Calculations on Li2Rh2C in P4/mmm, No. 123 (face: (0 0 1)) with a learned potential, on slabs that it relaxed and DFT didn't yield a ⟨γ⟩_Wulff (MLIP-relaxed slabs, not DFT-relaxed) of 1.66 J m-2, a Wulff area fraction of the main facet family from slabs relaxed with a machine-learning potential but not with DFT of 22 %, a Wulff shape flatness (MLIP-relaxed slabs, no DFT relaxation) of 1.62, an elongation of the Wulff construction from slabs optimized with a machine learning interatomic potential but not with DFT of 1, a sphericity Ψ of the Wulff construction from slabs optimized with a machine-learned interatomic potential and not with DFT of 0.93 and a relative area of the {001} form in the equilibrium morphology (slabs optimised with a machine-learning force field, not by DFT) of 22.2 %. With DFT (LDA), we obtain for GaTi8N4 in I4/m, No. 87 an atomic volume of 11.9 A^3/atom.